Simulation summary

* Ba3Ge2N2 (P21/m, monoclinic), free carriers (electrons): HSE06 with spin–orbit coupling Seebeck coefficient α for a doping density of 1e+18/cm³ at 900 K -15 μV/K, Seebeck coefficient α for a doping density of 1e+19/cm³ at 900 K -15 μV/K, Seebeck coefficient α for a doping density of 1e+20/cm³ at 900 K -15 μV/K, Seebeck coefficient α for a doping density of 1e+21/cm³ at 900 K -10 μV/K
* CaAs2 (P21/m, monoclinic), free carriers (electrons): r²SCAN with spin–orbit coupling (remark: The undoped crystal's own electrons and holes change the coefficient by 10 μV/K or more up to 10¹⁹ per cm³ at 300 K, up to 10²⁰ at 600 K and up to 10²⁰ at 900 K, and the second set's often at heavier doping and lower temperature too. Those values hang on the overlap, and on giving electrons and holes the same relaxation time. r2SCAN can close a real gap) Seebeck coefficient α for a doping density of 1e+18/cm³ at 900 K -42 μV/K, Seebeck coefficient α for a doping density of 1e+19/cm³ at 900 K -59 μV/K, Seebeck coefficient α for a doping density of 1e+20/cm³ at 900 K -157 μV/K, Seebeck coefficient α for a doping density of 1e+21/cm³ at 900 K -116 μV/K
* Sm4O4Se3 (Amm2, orthorhombic), valence-band holes: r²SCAN with spin–orbit coupling Seebeck coefficient α for a doping density of 1e+18/cm³ at 900 K 744 μV/K, Seebeck coefficient α for a doping density of 1e+19/cm³ at 900 K 546 μV/K, Seebeck coefficient α for a doping density of 1e+20/cm³ at 900 K 348 μV/K, Seebeck coefficient α for a doping density of 1e+21/cm³ at 900 K 151 μV/K
* RbK2PdF5 (P4/mbm, tetragonal), free carriers (electrons): HSE06 with spin–orbit coupling (remark: The electrons are so heavy that they may hop rather than move in bands, which the calculation assumes) Seebeck coefficient α for a doping density of 1e+18/cm³ at 900 K -813 μV/K, Seebeck coefficient α for a doping density of 1e+19/cm³ at 900 K -615 μV/K, Seebeck coefficient α for a doping density of 1e+20/cm³ at 900 K -416 μV/K, Seebeck coefficient α for a doping density of 1e+21/cm³ at 900 K -211 μV/K
* Hg2CdTeSe2 (Cmc21), holes: r²SCAN with spin–orbit coupling (remark: The undoped crystal's own electrons and holes change the coefficient by 10 μV/K or more up to 10¹⁹ per cm³ at 300 K, up to 10²⁰ at 600 K and up to 10²⁰ at 900 K, and the second set's often at heavier doping and lower temperature too. Those values, of which some even have their sign reversed, hang on the gap, and on giving electrons and holes the same relaxation time. r2SCAN usually makes a gap too narrow. HSE06 gives these bands a gap of 0.29 eV) Seebeck coefficient α for a doping density of 1e+18/cm³ at 900 K -76 μV/K, Seebeck coefficient α for a doping density of 1e+19/cm³ at 900 K -32 μV/K, Seebeck coefficient α for a doping density of 1e+20/cm³ at 900 K 196 μV/K, Seebeck coefficient α for a doping density of 1e+21/cm³ at 900 K 104 μV/K
* CaLu2O4 (Pnma, orthorhombic), valence-band holes: r²SCAN with spin–orbit coupling Seebeck coefficient α for a doping density of 1e+18/cm³ at 900 K 811 μV/K, Seebeck coefficient α for a doping density of 1e+19/cm³ at 900 K 613 μV/K, Seebeck coefficient α for a doping density of 1e+20/cm³ at 900 K 416 μV/K, Seebeck coefficient α for a doping density of 1e+21/cm³ at 900 K 225 μV/K
* Sr2Zn3(PO4)2(TeO3)2 (P21/c), holes: r²SCAN with spin–orbit coupling (remark: The holes are so heavy that they may hop rather than move in bands, which the calculation assumes) Seebeck coefficient α for a doping density of 1e+18/cm³ at 900 K 814 μV/K, Seebeck coefficient α for a doping density of 1e+19/cm³ at 900 K 615 μV/K, Seebeck coefficient α for a doping density of 1e+20/cm³ at 900 K 416 μV/K, Seebeck coefficient α for a doping density of 1e+21/cm³ at 900 K 215 μV/K
* SrBiCuOSe2 (P21/m, monoclinic), free carriers (electrons): r²SCAN with spin–orbit coupling (remark: The undoped crystal's own electrons and holes change the coefficient by 10 μV/K or more up to 10¹⁹ per cm³ at 900 K, and the second set's often at heavier doping and lower temperature too. Those values hang on the gap, and on giving electrons and holes the same relaxation time. r2SCAN usually makes a gap too narrow. HSE06 gives these bands a gap of 1.40 eV) Seebeck coefficient α for a doping density of 1e+18/cm³ at 900 K -366 μV/K, Seebeck coefficient α for a doping density of 1e+19/cm³ at 900 K -417 μV/K, Seebeck coefficient α for a doping density of 1e+20/cm³ at 900 K -235 μV/K, Seebeck coefficient α for a doping density of 1e+21/cm³ at 900 K -49 μV/K
* NaAlP2S6 (Fdd2, orthorhombic), valence-band holes: HSE06 with spin–orbit coupling Seebeck coefficient α for a doping density of 1e+18/cm³ at 900 K 798 μV/K, Seebeck coefficient α for a doping density of 1e+19/cm³ at 900 K 599 μV/K, Seebeck coefficient α for a doping density of 1e+20/cm³ at 900 K 400 μV/K, Seebeck coefficient α for a doping density of 1e+21/cm³ at 900 K 197 μV/K
* HgGaSbTe (R3m, rhombohedral), valence-band holes: r²SCAN with spin–orbit coupling (remark: The undoped crystal's own electrons and holes change the coefficient by 10 μV/K or more up to 10¹⁸ per cm³ at 300 K, up to 10¹⁹ at 600 K and up to 10²⁰ at 900 K, and the second set's often at heavier doping and lower temperature too. Those values, of which some even have their sign reversed, hang on the gap, and on giving electrons and holes the same relaxation time. r2SCAN can close a real gap. HSE06 gives these bands a gap of 0.01 eV) Seebeck coefficient α for a doping density of 1e+18/cm³ at 900 K -92 μV/K, Seebeck coefficient α for a doping density of 1e+19/cm³ at 900 K -16 μV/K, Seebeck coefficient α for a doping density of 1e+20/cm³ at 900 K 162 μV/K
* CN (Pnnm), holes: r²SCAN with spin–orbit coupling Seebeck coefficient α for a doping density of 1e+18/cm³ at 900 K 590 μV/K, Seebeck coefficient α for a doping density of 1e+19/cm³ at 900 K 393 μV/K, Seebeck coefficient α for a doping density of 1e+20/cm³ at 900 K 203 μV/K, Seebeck coefficient α for a doping density of 1e+21/cm³ at 900 K 68 μV/K
* Cs3HSe2O8 phase III, valence-band holes: r²SCAN with spin–orbit coupling (remark: The holes are so heavy that they may hop rather than move in bands, which the calculation assumes) Seebeck coefficient α for a doping density of 1e+18/cm³ at 900 K 878 μV/K, Seebeck coefficient α for a doping density of 1e+19/cm³ at 900 K 680 μV/K, Seebeck coefficient α for a doping density of 1e+20/cm³ at 900 K 482 μV/K, Seebeck coefficient α for a doping density of 1e+21/cm³ at 900 K 283 μV/K